Simulation summary

Compound & Space group & Theory & Remark & Hole mass (harmonic mean over directions) [m_e] \\
\hline
NaLi$_2$YP$_2$ & P$\bar{3}$m1, no. 164 & LDA & doubtful: the gap is so narrow that the bands may be inverted & 0.280 \\
CsRbCdZnF$_6$ & F$\bar{4}$3m, no. 216 & r²SCAN & doubtful & 1.104 \\